We ran r2SCAN on Cd3ZnTe4 (space group Amm2) (-1.5% uniaxial strain along [100]) and found that its energy difference ΔE with respect to the unstrained lattice is 1.062 meV/atom and its uniaxial stress σ (positive in tension) is -0.680 GPa.
We ran r²SCAN+D3(BJ) on trigonal Pt₃SSe₂Te₃ (space group P3m1) (ε_[11̄00] = +3%, uniaxial) and found that its energy difference ΔE with respect to the unstrained lattice is 7.051 meV/atom and its uniaxial stress σ (positive in tension) is 3.426 GPa.
When monoclinic Cs₃KAu₂AsP (space group Pm) (biaxially strained by +2% in the (001) plane, cell otherwise fixed) is calculated with r2SCAN, the energy difference ΔE with respect to the unstrained lattice is 3.132 meV/atom and the mean in-plane normal stress in the tension-positive convention is 0.684 GPa.
When monoclinic Cu₂ZnSiS₂Te₂ (space group C2) (under biaxial strain of +0.75% in the (001) plane) is calculated with PBEsol, the energy difference ΔE with respect to the unstrained lattice is 0.807 meV/atom and the mean in-plane normal stress in the tension-positive convention is 0.801 GPa.
We ran SevenNet-l3i5 (machine-learned potential) on monoclinic Ga₃Al₂Bi₃Sb₂ (space group C2) (biaxially strained by +2.4% in the (001) plane, cell otherwise fixed) and found that its energy difference ΔE with respect to the unstrained lattice is 9.031 meV/atom and its mean in-plane normal stress in the tension-positive convention is 1.829 GPa.
When ilmenite-type CaSnO₃ (ε_[112̄0] = -3%, uniaxial) is calculated with MACE-MPA-0 (machine-learned potential), the energy difference ΔE with respect to the unstrained lattice is 6.051 meV/atom and the uniaxial stress σ (positive in tension) is -4.508 GPa.
We ran PET-MAD-S 1.6 (machine-learned potential) on orthorhombic ordered Ge₀.₅Si₄.₅C (space group Pmm2) (under uniaxial strain of +2.4% in the [100] direction, other dimensions fixed) and found that its energy difference ΔE with respect to the unstrained lattice is 5.325 meV/atom and its uniaxial stress σ (positive in tension) is 4.443 GPa.
When Ta2NiIrPt2Zn2 (space group C222) (+1.6% biaxial strain in the (001) plane) is calculated with CHGNet 0.3.0 (machine-learned potential), the energy difference ΔE with respect to the unstrained lattice is 4.270 meV/atom and the mean in-plane normal stress in the tension-positive convention is 2.928 GPa.
We ran PBEsol on orthorhombic Cs₂TlCl₃ (space group Immm) (under biaxial strain of -0.75% in the (001) plane) and found that its energy difference ΔE with respect to the unstrained lattice is 0.359 meV/atom and its mean in-plane normal stress in the tension-positive convention is -0.206 GPa.
When rhombohedral AuAgCl₆ (space group R3̄) (under biaxial strain of -1.5% in the (0001) plane) is calculated with PBEsol, the energy difference ΔE with respect to the unstrained lattice is 0.720 meV/atom and the mean in-plane normal stress in the tension-positive convention is -0.234 GPa.
We ran PBEsol on γ-Sr₂GeSe₄ (under biaxial strain of -1.5% in the (001) plane) and found that its energy difference ΔE with respect to the unstrained lattice is 1.955 meV/atom and its mean in-plane normal stress in the tension-positive convention is -0.754 GPa.
We ran EAM (force field) on orthorhombic WPdPt (space group Cmcm) (under biaxial strain of +1.2% in the (100) plane) and found that its energy difference ΔE with respect to the unstrained lattice is 3.915 meV/atom and its mean in-plane normal stress in the tension-positive convention is 3.239 GPa.
We ran PET-MAD-S 1.6 (machine-learned potential) on tetragonal MgIn₂Se₄ (space group I4̄2m) (under biaxial strain of +1.6% in the (110) plane) and found that its energy difference ΔE with respect to the unstrained lattice is 3.119 meV/atom and its mean in-plane normal stress in the tension-positive convention is 1.067 GPa.
We ran N12 on CuBC4N4 (space group P-43m) (+1.2% biaxial strain in the (111) plane) and found that its energy difference ΔE with respect to the unstrained lattice is 0.859 meV/atom and its mean in-plane normal stress in the tension-positive convention is 0.899 GPa.
When tetragonal CdSiN₂ (space group I4̄2d) (under biaxial strain of +2.4% in the (001) plane) is calculated with PET-MAD-S 1.6+D3(BJ) (machine-learned potential), the energy difference ΔE with respect to the unstrained lattice is 9.033 meV/atom and the mean in-plane normal stress in the tension-positive convention is 5.009 GPa.
We ran r²SCAN+SOC on trigonal Zn₂Hg₄Se₅Te (space group P3m1) (under biaxial strain of +3% in the (101̄0) plane) and found that its energy difference ΔE with respect to the unstrained lattice is 12.05 meV/atom and its mean in-plane normal stress in the tension-positive convention is 2.291 GPa.